DFT results

orthorhombic BeSiN2 (Pna21) | r²SCAN | ρ_calc 3.24 g/cm3 | ΔE vs. competing phases -143 meV/atom | E_coh 5.91 eV atom⁻¹ [experiment: density 3.24 g/cm³ (298 K, X-ray)]
Si: the Si(001) surface with 1 B, 2 Cl and 3 Si added, structure c99f9a | Our DFT code (PBEsol) | energy change from the start -2.55 eV
SmCo2B2 (I4/mmm) | r²SCAN | ρ_calc 7.84 g/cm3 | ΔE vs. competing phases -51 meV/atom | density of states at the Fermi energy 0.33 per eV per atom
LiNiN (P-6m2), (11-20) surface, no spin | r2SCAN+rVV10 | workfunction 5.4 eV
Hf2Pb (I4/mmm), (001) surface | r2SCAN+rVV10 | workfunction 5.0 eV
La2AlGe (Amm2) | GGA-PBE | enthalpy of formation -0.7 eV atom⁻¹
BaAl4 (I4/mmm), (112) surface | r2SCAN+rVV10 | workfunction 3.6 eV
BaSnOI2 (C2/m) | r2SCAN+rVV10 | ρ_calc 5.34 g/cm3 | ΔE vs. competing phases 88 meV/atom | E_coh 4.04 eV atom⁻¹
Rb3TaS4 (P-421c) | HSE | calculated smallest valence-to-conduction band separation at the same k-point 3.66 eV
Zn(bipyridine)[Pt(CN)4] at −0.4% strain | r2SCAN-D4 | SO2 binding strength 65.3 kJ mol⁻¹ | N2O binding strength 30.4 kJ mol⁻¹ | mass density (ρ) 1.38 g/cm3 | PLD 4.0 Å
ATS-SiO2 (380 K, 1 bar), Cl2/N2 mixture, 5% Cl2 | VASP (rev-vdW-DF2) | selectivity 27.8
B2 OsSi | GGA-PBE | total magnetic moment per atom 0.0 μ_B/atom